DFT results

Cd2SnO4 (Pbam)
functional: AMSET (on r2SCAN's bands)
mobility of electrons in the photodiode: 286.9 cm²/(V s)
mobility of holes in the photodiode: 6.1 cm²/(V s)

MnBaTeO₆ (P312), start: r²SCAN
functional: spin-polarised G₀W₀@r2SCAN (with PBEsol+U's spin-orbit coupling added)
band gap by G0W0 from r2SCAN with spin-orbit coupling: 4.29 eV
splitting of the conduction edge between the spins by G0W0 from r2SCAN with spin-orbit coupling: 0.00 eV
margin from the conduction edge up to the lowest empty d level by G0W0 from r2SCAN with spin-orbit coupling: 0.00 eV

CuZn2GaSe4 (I-4)
functional: HSE06
formation energy: -0.75 eV/atom

LiLa2FeO6 (R-3)
functional: r2SCAN
largest atomic moment: 2.37 μB
magnetisation: 0.00 T
lead of parallel spins over the best other order: -11 meV per magnetic atom

RaSrMgP2 (Cmc21)
functional: r2SCAN+rVV10
formation energy: -1.11 eV/atom

AlZn₂CuS₄ (I4̄2m)
functional: r2SCAN
static dielectric constant: 8.3

Cr₂MnK₂S₆ (Cm)
functional: r2SCAN
density: 3.00 g/cm³
energy above competing phases: 7 meV/atom
cohesive energy: 3.86 eV/atom

AuHf₂Sb₃ (P4̄m2)
functional: r2SCAN, for the best-conducting or the mean polarisation
remark: above a zero of ε1 at 1.44 eV that is too damped to count
energy of the lowest plasmon for the best-conducting or the mean polarisation: 16.78 eV

Al₃CoO₆ (R3)
functional: r2SCAN+U
density: 4.60 g/cm³
energy above competing phases: 23 meV/atom

Al₂CuLi₅ (Pbam)
functional: r2SCAN
formation energy: -0.11 eV/atom

In₂CdCu₂Se₅ (C222₁), (101) surface
functional: r2SCAN
ionization energy: 5.16 eV

InMg₃ (P6₃/mmc)
functional: r2SCAN, intrinsic part, bands filled at 300 K
spin Hall conductivity in r2SCAN with the spin along its own flow: 49 ħ/e S/cm
spin Hall conductivity in r2SCAN: -145 ħ/e S/cm